First-principles data

We ran r2SCAN+rVV10 on a ferroelectric Pca2_1 HfO₂(001) film sandwiched between Ti-terminated TiN(111) electrodes under short-circuit conditions (4 cation planes thick, rock-salt TiN strained to fit the film, abrupt single-domain model, polarization counted from cubic fluorite, at the interface that the polarization points toward) (remark: not checked against measurements) and found that its areal density of O(film)–Ti(electrode) contacts is 12.7 per nm², its d_min(O_film–Ti_electrode) is 1.98 Å, its mean interfacial bond length between film O and electrode Ti is 2.12 Å, its areal density of Hf(film)–Ti(electrode) contacts is 28.0 per nm², its d_min(Hf_film–Ti_electrode) is 2.85 Å and its mean interfacial bond length between film Hf and electrode Ti is 3.30 Å.

When a shorted capacitor of polar (Pca21) Hf0.5Zr0.5O2 (001) between TiN(110) electrodes (8 cation planes thick, ordered alloy, rock-salt TiN strained to fit the film, abrupt single-domain model, polarization counted from cubic fluorite, at the interface that the polarization points away from) is calculated with r2SCAN+rVV10 (remark: not checked against measurements; the film reconstructed here), the areal density of O(film)–Ti(electrode) contacts is 15.1 per nm², the d_min(O_film–Ti_electrode) is 2.01 Å, the mean interfacial bond length between film O and electrode Ti is 2.09 Å, the areal density of Zr(film)–N(electrode) contacts is 3.8 per nm², the d_min(Zr_film–N_electrode) is 2.24 Å and the mean interfacial bond length between film Zr and electrode N is 2.44 Å.